Simulation summary

r2SCAN meta-GGA run on MoNiPd (Imm2) finished: optical dielectric constant (real part, 633 nm) = 5.4, absorptive part ε2 of the complex permittivity for 633 nm light = 35
r2SCAN meta-GGA run on ScNiSb (P6_3/mmc) finished: optical dielectric constant (real part, 633 nm) = 4.0, absorptive part ε2 of the complex permittivity for 633 nm light = 15
r2SCAN meta-GGA run on Mn3Pd4Sn (I4/mmm) finished: optical dielectric constant (real part, 633 nm) = -1.3, absorptive part ε2 of the complex permittivity for 633 nm light = 21
r2SCAN meta-GGA run on Ti2GaAl6 (C2/m) finished: optical dielectric constant (real part, 633 nm) = 0.67, absorptive part ε2 of the complex permittivity for 633 nm light = 33
r2SCAN meta-GGA run on Ti4CrCo3 (P4/mmm) finished: optical dielectric constant (real part, 633 nm) = 15, absorptive part ε2 of the complex permittivity for 633 nm light = 21
r2SCAN meta-GGA run on La2Pt3InAl4 (P-4m2) finished: optical dielectric constant (real part, 633 nm) = -3.4, absorptive part ε2 of the complex permittivity for 633 nm light = 14
r2SCAN meta-GGA run on Y8CO4N3 (R-3m) finished: optical dielectric constant (real part, 633 nm) = -1.4, absorptive part ε2 of the complex permittivity for 633 nm light = 0.89
r2SCAN meta-GGA run on Sc3CuAl3Ge2 (P-62m) finished: optical dielectric constant (real part, 633 nm) = 2.3, absorptive part ε2 of the complex permittivity for 633 nm light = 26